At the r²SCAN+rVV10 level, Cd₂RuCl₆ (R3̄, rhombohedral) shows a magnetic moment per atom of 0.0 μB per atom.
According to r²SCAN, Na2SrGeS4 (I-42m) has a magnetic moment per atom of 0.0 μB per atom.
According to r²SCAN, Na₂ThOs₄Si₄ (I4/mmm, tetragonal) has a magnetic moment per atom of 0.0 μB per atom.
According to r²SCAN+rVV10, EuAg₇ZnIn₇Te₁₂Se₄ (P1, triclinic) (remark: the magnetic order is undecided) has a magnetic moment per atom of 0.2 μB per atom.
According to HSE, CaAlSnN₃ (Cm, monoclinic) has a magnetic moment per atom of 0.0 μB per atom.
At the r²SCAN level, CsSc₄SnO₂Te₂ (Amm2, orthorhombic) shows a magnetic moment per atom of 0.0 μB per atom.
At the r²SCAN level, Sc3V2Mn4N3 (I4/mmm) shows a magnetic moment per atom of 0.0 μB per atom.
At the r²SCAN+rVV10 level, NaGeB₃ (Cmcm, orthorhombic) shows a magnetic moment per atom of 0.0 μB per atom.
At the r²SCAN+rVV10 level, ordered CuTe₀.₅S₁.₅ (Cc, monoclinic) shows a magnetic moment per atom of 0.0 μB per atom.
At the r²SCAN+D4 level, rhombohedral germanium(II) selenide (R3m, rhombohedral) shows a magnetic moment per atom of 0.0 μB per atom.
At the r²SCAN+U level, TaMoO₄ (Cmmm, orthorhombic) shows a magnetic moment per atom of 0.0 μB per atom.
According to r²SCAN, PrMnNi4 (F-43m) (remark: 4f moments left out) has a magnetic moment per atom of 1.0 μB per atom.
According to r²SCAN, NbAu₃ (I4/mmm, tetragonal) has a magnetic moment per atom of 0.0 μB per atom.
According to r²SCAN, Ca₆Ni₁₆Ge₇ (Fm3̄m, cubic) (remark: the magnetic order is undecided) has a magnetic moment per atom of 0.1 μB per atom.
At the r²SCAN+rVV10 level, ordered RbTe₀.₅Se₁.₅ (P2₁3, cubic) shows a magnetic moment per atom of 0.0 μB per atom.
According to r²SCAN, Na₂SiH₆ (P4₂/mnm, tetragonal) has a magnetic moment per atom of 0.0 μB per atom.